## free-standing puckered SnSe ML with C at one Se site
hybrid DFT (HSE06) results
remark: a lower bound, as the guest's own compounds aren't counted; not checked against measurements
neutral formation energy, Sn-rich, with C from graphite: 3.89 eV
neutral formation energy, Se-rich, with C from graphite: 4.68 eV

## V_S point defect in a suspended 2H-MoS2 monolayer
hybrid DFT (HSE06) results
remark: not checked against measurements
neutral formation energy referenced to α-S: 2.91 eV
formation energy at q = 0 under molybdenum-rich conditions: 1.45 eV
formation energy at q = 0 under sulfur-rich conditions: 2.91 eV

## Mo_W with an adjacent Se vacancy in freestanding single-layer 2H-WSe2
rev-vdW-DF2 results
remark: not checked against measurements
formation energy when neutral (from bcc Mo, bcc W and solid Se): 2.33 eV

## free-standing 2H-WS2 monolayer with Cu at the S site
r2SCAN+rVV10 results
remark: not checked against measurements
formation energy when neutral (from fcc Cu and α-S): 4.13 eV

## free-standing 2H-MoSe2 monolayer with S at the Se site
r2SCAN+rVV10 results
remark: not checked against measurements
formation energy when neutral (from α-S and solid Se): -0.36 eV

## fluorine ad-atom on a free-standing GaSe sheet one layer thick
r2SCAN+rVV10 results
remark: the same atoms are lower as another defect; not checked against measurements
neutral-state formation energy with gaseous F2 as the reference phase: -1.51 eV

## free-standing 2H-MoTe2 monolayer with As at the Te site
rev-vdW-DF2 results
remark: not checked against measurements
E_f (q = 0) vs. solid As and solid Te: 0.86 eV

## Ni interstitial inside the layer of free-standing monolayer 1T-PtSe2
r2SCAN+rVV10 results
remark: not checked against measurements
ΔHf(q = 0) vs fcc Ni: 2.01 eV

## substitutional defect P_S in an unsupported 1T-PtS2 sheet one monolayer thick
hybrid DFT (HSE06) results
remark: a hybrid suits the metal reservoir poorly; not checked against measurements
formation energy when neutral (from black P and α-S): 1.12 eV

## substitutional defect O_S in an unsupported 1T-HfS2 sheet one monolayer thick
rev-vdW-DF2 results
remark: a lower bound, as the guest's own compounds aren't counted; not checked against measurements
formation energy at q = 0 under hafnium-rich conditions with O2 gas as the oxygen source: -4.93 eV
formation energy at q = 0 under sulfur-rich conditions with O2 gas as the oxygen source: -2.58 eV

## Si on N's site in free-standing monolayer h-BN
hybrid DFT (HSE06) results
remark: depends on the cell's size; a lower bound, as the guest's own compounds aren't counted; not checked against measurements
neutral defect formation energy (B-rich, Si from diamond-structure Si): 5.06 eV
neutral defect formation energy (N-rich, Si from diamond-structure Si): 7.73 eV

## N on S's site in free-standing monolayer 1T-ZrS2
hybrid DFT (HSE06) results
remark: depends on the cell's size; a lower bound, as the guest's own compounds aren't counted; not checked against measurements
formation energy at q = 0 under zirconium-rich conditions with N2 gas as the nitrogen source: -0.40 eV
formation energy at q = 0 under sulfur-rich conditions with N2 gas as the nitrogen source: 2.25 eV